{"compound": "XeC2O4F2", "space_group": "C2/m, #12", "system": "external pressure of 1.5 GPa", "method": "v2-sregTM", "electron effective mass m* [m0]": 2.10}